Calculated properties

Calculations on the decomposition of surface-bound WOCl to surface-bound WCl and oxygen adatom on W(110) with rev-vdW-DF2 yield a transition-state W–O bond length for the bond being broken of 3.13 Å, an imaginary frequency of the transition state (magnitude, rigid slab) of 174 1/cm, a total net Bader charge of the adsorbed species in the TS geometry of -1.22 e and a ZPVE correction to the forward barrier height of -0.03 eV.